{"formula": "missing oxygen atom in the amorphous InGaZnO4 network", "case": "S4 (168-atom structural model)", "xc": "HSE06 + transition-state theory with r2SCAN prefactors", "remark": "a learned potential made the glass; not checked against measurements", "log10 of the defect's diffusivity in cm²/s (at 100 °C, Fermi level at the conduction band minimum, with trapping at charge 0)": -21.4, "log10 of the defect's diffusivity in cm²/s (at 200 °C, Fermi level at the conduction band minimum, with trapping at charge 0)": -17.1, "log10 of the defect's diffusivity in cm²/s (at 300 °C, Fermi level at the conduction band minimum, with trapping at charge 0)": -14.3, "log10 of the defect's diffusivity in cm²/s (at 400 °C, Fermi level at the conduction band minimum, with trapping at charge 0)": -12.3}